Al1 Co1 [Pm-3m], cleavage on the (111) plane, complementary Al- and Co-terminated surfaces, initial interplanar distance 0.81 Å at the cleavage plane by r2SCAN (remark: alternating moments, which are left out, would lower it) -> traction at a rigid opening displacement of 1.4 Å 24.3 GPa, traction at a rigid opening displacement of 1.9 Å 14.4 GPa, traction at a rigid opening displacement of 3.6 Å 1.75 GPa